Calculated properties

Be2Tl3KF8 (space group P-3m1)
functional: r2SCAN meta-GGA
hole eff. mass (ab plane): 2.6 m_0
mh* along c: 5.0 m_0

Al2TeSe4 (space group I4/m)
functional: r²SCAN+rVV10
hole eff. mass (ab plane): 1.1 m_0
mh* along c: 0.82 m_0

AgSr2F6 (space group Cmce)
functional: r2SCAN meta-GGA
mh* along c: 47 m_0

C7H2NBr2Cl (space group P21/m)
functional: r²SCAN+rVV10
hole effective mass at 11 degrees from the crystallographic c direction: 1.4 m_0
mh* (11° from a*): 3.1 m_0
effective mass of holes in the b direction: 4.1 m_0

CdNa6Si2 (space group C2/m)
functional: r2SCAN meta-GGA
effective mass of holes in the b direction: 0.23 m_0
hole mass mh at 7 degrees from [101]: 0.83 m_0
hole mass mh at 2 degrees from [10−1]: 8.7 m_0

Nb3K2Br9 (space group C2/m)
functional: r²SCAN+rVV10
mh* (19° from a*): 3.7 m_0
effective mass of holes in the b direction: 5.2 m_0
hole effective mass at 19 degrees from the crystallographic c direction: 13 m_0

TiCrPdO6 (space group P4_2nm)
functional: r2SCAN meta-GGA
hole eff. mass (ab plane): 2.1 m_0
mh* along c: 2.7 m_0

MgZn3S4 (space group I-42m)
functional: r2SCAN meta-GGA
hole eff. mass (ab plane): 0.93 m_0
mh* along c: 0.94 m_0